Fe2SnS4 (I4) | r2SCAN linear response | magnon band width W<sub>mag</sub> (linear-response method): 229 meV | paramagnetic Curie temperature θ<sub>p</sub> from linear-response theory: -2100 K | spin-wave velocity v<sub>sw</sub> from linear-response theory: 103.6 km s⁻¹ | T_N^MFA (linear response): 1872 K
4H-SnS2 (P63mc) | G0W0 from r2SCAN | lowest direct r2SCAN+G0W0 bandgap: 2.63 eV | E<sub>g</sub>,dir − E<sub>g</sub> (G0W0 on r2SCAN): 0.24 eV [lab value: SnS2 (CdI2 type, P-3m1): smallest direct gap = 2.88 eV (single crystal, forbidden direct transitions, optical absorption)]
trigonal BaNi<sub>3</sub>O<sub>6</sub> (P-31m, No. 162) | r2SCAN+rVV10 | density: 5.36 g/cm3 | energy above the convex hull of competing phases: 47 meV atom⁻¹ | cohesive energy: 4.94 eV atom⁻¹
orthorhombic MgInBr<sub>3</sub> (Pnma, No. 62) | HSE06 hybrid DFT | theoretical bandgap energy: 2.5 eV
monoclinic BiTaO<sub>4</sub> (C2/c, No. 15) | r2SCAN meta-GGA | formation energy: -2.4 eV atom⁻¹
triclinic TlSnSbSe<sub>3</sub> (P-1, No. 2) | r2SCAN+rVV10 | rigidity modulus: 14 GPa | Young's modulus: 36 GPa
tetragonal Na<sub>2</sub>AcCmTe<sub>4</sub> (I-4m2, No. 119) | r2SCAN meta-GGA | theoretical bandgap energy: 1.9 eV
triclinic BaCdAu<sub>2</sub>(CN)<sub>6</sub> (P1, No. 1), gap: HSE06, wavelength: 589, thickness: 500 | r2SCAN with independent particles and HSE06's gap, at long wavelengths | long-wavelength refractive index (IPA): 1.82 | long-wavelength birefringence in the independent-particle approximation: 0.258
BaZn2 (Imma) | r2SCAN meta-GGA | total magnetic moment per atom: 0.0 μ_B/atom
monoclinic CaNi<sub>2</sub>CoO<sub>6</sub> (C2/m, No. 12) | r2SCAN meta-GGA | density: 4.64 g/cm3 | energy above the convex hull of competing phases: -20 meV atom⁻¹ | cohesive energy: 4.92 eV atom⁻¹
monoclinic CrCoSiP (P2<sub>1</sub>, No. 4), non-spin-polarized | r2SCAN meta-GGA | formation energy: -0.3 eV atom⁻¹
monoclinic Na<sub>2</sub>PO<sub>3</sub> (C2/m, No. 12) | r2SCAN meta-GGA | cell volume per atom: 13 Å³ per atom
CoICl (I212121), double counting: following, kelvin: 600 | PBEsol+DMFT at 600 K | magnetic-ion character at the poorer band edge in DMFT, set to 0 if gapless or if a wide band determines the gap: 69 %
Sc3Co4Ge4 (Immm) | r2SCAN meta-GGA | maximum local moment m<sub>max</sub>: 1.36 Bohr magnetons | volume magnetization μ<sub>0M</sub>: 0.00 T | abs(P(E<sub>F</sub>)): 0.0 % | lowest energy among non-FM spin configurations, referenced to FM: -44 meV per magnetic atom
Yb2In (Pnma) | r2SCAN meta-GGA | formation energy: -0.5 eV atom⁻¹
tetragonal Pd<sub>3</sub>AuCd<sub>4</sub> (P4/mmm, No. 123) | r2SCAN meta-GGA | formation energy: -0.4 eV atom⁻¹